First-principles data

With PET-OMat-S (machine-learned potential), we obtain for Li2PbSrH6 in P4/mmm a wavenumber of the lowest-lying optical phonon at the Brillouin zone centre (negative if imaginary) of -206.4 cm^-1.
Calculations on ZrTe2 in P-3m1 with PBE+D3(BJ) yield a wavenumber of the lowest-lying optical phonon at the Brillouin zone centre (negative if imaginary) of 101.5 cm^-1.
With SevenNet-0 (machine-learned potential), we obtain for Sr2HfSnO6 in P4/m a wavenumber of the lowest-lying optical phonon at the Brillouin zone centre (negative if imaginary) of 54.70 cm^-1.
With PET-MAD-S 1.6 (machine-learned potential), we obtain for TiHfSiN in R3m a wavenumber of the lowest-lying optical phonon at the Brillouin zone centre (negative if imaginary) of 155.7 cm^-1.
With DFT (PBE), we obtain for L12 Ni3Pt a wavenumber of the lowest-lying optical phonon at the Brillouin zone centre (negative if imaginary) of 149.6 cm^-1.
Calculations on rock-salt TiN in Fm-3m (-1.5% biaxial strain in the (001) plane) with GFN1-xTB (tight binding) yield a wavenumber of the lowest-lying optical phonon at the Brillouin zone centre (negative if imaginary) of 247.1 cm^-1.
Calculations on hexagonal graphite (C) (under biaxial strain of +2% in the (0001) plane) with r2SCAN+rVV10 (remark: doubtful) yield a wavenumber of the lowest-lying optical phonon at the Brillouin zone centre (negative if imaginary) of -60.46 cm^-1.
With DFT (PBEsol), we obtain for ZnAl7 in P4/mmm a wavenumber of the lowest-lying optical phonon at the Brillouin zone centre (negative if imaginary) of 108.2 cm^-1.